DyCuW2O8 [P-1]
functional: r²SCAN with spin–orbit coupling
remark: The undoped crystal's own electrons and holes change the coefficient by 10 μV/K or more up to 10¹⁸ per cm³ at 900 K, and the second set's often at heavier doping and lower temperature too. Those values hang on the gap, and on giving electrons and holes the same relaxation time. r2SCAN usually makes a gap too narrow. In the DFT code and without spin-orbit coupling, HSE06 gives these bands a gap of 2.37 eV
undoped Seebeck coefficient at 600 K: -574 μV K⁻¹
undoped Seebeck coefficient at 900 K: -437 μV K⁻¹

parkerite-type Rh₃Bi₂S₂
functional: r²SCAN with spin–orbit coupling
remark: The undoped crystal's own electrons and holes change the coefficient by 10 μV/K or more up to 10²¹ per cm³ at 300 K, up to 10²¹ at 600 K and up to 10²¹ at 900 K, and the second set's often at heavier doping and lower temperature too. Those values, of which some even have their sign reversed, hang on the overlap, and on giving electrons and holes the same relaxation time. r2SCAN can close a real gap
undoped Seebeck coefficient along the best-conducting direction at 300 K: 14 μV K⁻¹
undoped Seebeck coefficient along the best-conducting direction at 600 K: 16 μV K⁻¹
undoped Seebeck coefficient along the best-conducting direction at 900 K: 14 μV K⁻¹
undoped Seebeck coefficient along the second-best conducting direction at 300 K: 6 μV K⁻¹
undoped Seebeck coefficient along the second-best conducting direction at 600 K: 6 μV K⁻¹
undoped Seebeck coefficient along the second-best conducting direction at 900 K: 3 μV K⁻¹

La3Si3Cl2 [C2/m]
functional: HSE06 with spin–orbit coupling
undoped Seebeck coefficient along the best-conducting direction at 300 K: -11 μV K⁻¹
undoped Seebeck coefficient along the best-conducting direction at 600 K: -21 μV K⁻¹
undoped Seebeck coefficient along the best-conducting direction at 900 K: -30 μV K⁻¹
undoped Seebeck coefficient along the second-best conducting direction at 300 K: 31 μV K⁻¹
undoped Seebeck coefficient along the second-best conducting direction at 600 K: 27 μV K⁻¹
undoped Seebeck coefficient along the second-best conducting direction at 900 K: 8 μV K⁻¹

Y₄N₂Te₂S [C2/m]
functional: r²SCAN with spin–orbit coupling
remark: The undoped crystal's own electrons and holes change the coefficient by 10 μV/K or more up to 10¹⁸ per cm³ at 900 K, and the second set's often at heavier doping and lower temperature too. Those values hang on the gap, and on giving electrons and holes the same relaxation time. r2SCAN usually makes a gap too narrow. HSE06 gives these bands a gap of 1.51 eV
undoped Seebeck coefficient along the best-conducting direction at 600 K: 188 μV K⁻¹
undoped Seebeck coefficient along the best-conducting direction at 900 K: 14 μV K⁻¹
undoped Seebeck coefficient along the second-best conducting direction at 600 K: 317 μV K⁻¹
undoped Seebeck coefficient along the second-best conducting direction at 900 K: 199 μV K⁻¹
undoped Seebeck coefficient along the third-best conducting direction at 600 K: 75 μV K⁻¹
undoped Seebeck coefficient along the third-best conducting direction at 900 K: 483 μV K⁻¹

Sr2Cu2S3 [C2/m]
functional: HSE06 with spin–orbit coupling
undoped Seebeck coefficient at 900 K: -469 μV K⁻¹

copper indium gallium sulfide (Cu₂InGaS₄) [I-4]
functional: r²SCAN with spin–orbit coupling
remark: The undoped crystal's own electrons and holes change the coefficient by 10 μV/K or more up to 10¹⁹ per cm³ at 900 K, and the second set's often at heavier doping and lower temperature too. Those values hang on the gap, and on giving electrons and holes the same relaxation time. r2SCAN usually makes a gap too narrow. HSE06 gives these bands a gap of 1.67 eV
intrinsic Seebeck coefficient along the a axis at 600 K: -489 μV K⁻¹
intrinsic Seebeck coefficient along the a axis at 900 K: -319 μV K⁻¹
c-axis Seebeck coefficient αc (undoped, T = 600 K): -458 μV K⁻¹
c-axis Seebeck coefficient αc (undoped, T = 900 K): -294 μV K⁻¹

CdZnGe₂P₄ [I-4]
functional: r²SCAN with spin–orbit coupling
undoped Seebeck coefficient at 900 K: -175 μV K⁻¹

alpha-BaAl₂Ge₂
functional: r²SCAN with spin–orbit coupling
remark: The undoped crystal's own electrons and holes change the coefficient by 10 μV/K or more up to 10²⁰ per cm³ at 300 K, up to 10²⁰ at 600 K and up to 10²⁰ at 900 K, and the second set's often at heavier doping and lower temperature too. Those values, of which some even have their sign reversed, hang on the overlap, and on giving electrons and holes the same relaxation time. r2SCAN can close a real gap. HSE06 gives these bands no gap
undoped Seebeck coefficient at 300 K: -8 μV K⁻¹
undoped Seebeck coefficient at 600 K: -26 μV K⁻¹
undoped Seebeck coefficient at 900 K: -30 μV K⁻¹

Cu₂SiTe₂Se [Cmc2₁]
functional: r²SCAN with spin–orbit coupling
remark: The undoped crystal's own electrons and holes change the coefficient by 10 μV/K or more up to 10¹⁹ per cm³ at 600 K and up to 10²⁰ at 900 K, and the second set's often at heavier doping and lower temperature too. Those values, of which some even have their sign reversed, hang on the gap, and on giving electrons and holes the same relaxation time. r2SCAN usually makes a gap too narrow. HSE06 gives these bands a gap of 0.94 eV
intrinsic Seebeck coefficient along the a axis at 300 K: -63 μV K⁻¹
intrinsic Seebeck coefficient along the a axis at 600 K: -101 μV K⁻¹
intrinsic Seebeck coefficient along the a axis at 900 K: -75 μV K⁻¹
b-axis Seebeck coefficient αb (undoped, T = 300 K): -153 μV K⁻¹
b-axis Seebeck coefficient αb (undoped, T = 600 K): -98 μV K⁻¹
b-axis Seebeck coefficient αb (undoped, T = 900 K): -55 μV K⁻¹

Cd₂Sn₂Sb₃P [C2]
functional: HSE06 with spin–orbit coupling
undoped Seebeck coefficient at 300 K: -341 μV K⁻¹
undoped Seebeck coefficient at 600 K: -175 μV K⁻¹
undoped Seebeck coefficient at 900 K: -125 μV K⁻¹

barium cadmium uranium oxide (Ba₂CdUO₆) [Fm-3m]
functional: r²SCAN with spin–orbit coupling
undoped Seebeck coefficient at 900 K: 1031 μV K⁻¹

CuScZrSe4 [Imma]
functional: r²SCAN with spin–orbit coupling
remark: The undoped crystal's own electrons and holes change the coefficient by 10 μV/K or more up to 10¹⁹ per cm³ at 300 K, up to 10²⁰ at 600 K and up to 10²⁰ at 900 K, and the second set's often at heavier doping and lower temperature too. Those values, of which some even have their sign reversed, hang on the overlap, and on giving electrons and holes the same relaxation time. r2SCAN can close a real gap. HSE06 gives these bands a gap of 0.31 eV
c-axis Seebeck coefficient αc (undoped, T = 300 K): -12 μV K⁻¹
c-axis Seebeck coefficient αc (undoped, T = 600 K): 21 μV K⁻¹
c-axis Seebeck coefficient αc (undoped, T = 900 K): 43 μV K⁻¹